Calculations on KCrSn3O8 (space group Cm) with PBE+U yield a cell volume per atom of 14 A^3/atom.
With rSCAN, we obtain for In2GaAl2Sb5 (space group Cm) (-4.5% (001) biaxial strain) a cell volume per atom of 30 A^3/atom.
Calculations on InGaP2 (space group P3m1) with PET-MAD-S 1.6 (machine-learned potential) yield a cell volume per atom of 23 A^3/atom.
With GGA-PBEsol, we obtain for Te3SeO12 (space group P4/m) (under 10 GPa pressure) a cell volume per atom of 12 A^3/atom.